First-principles data

Task: estimate the LDA result for monoclinic HfZrO<sub>4</sub> (P2<sub>1</sub>).
Answer: theoretical VBM–CBM gap 3.68 eV

Task: estimate the PBE+D4 result for the (11-20) surface of LiAgF2 (P63/mmc) (4.4 Å film).
Answer: theoretical VBM–CBM gap 2.07 eV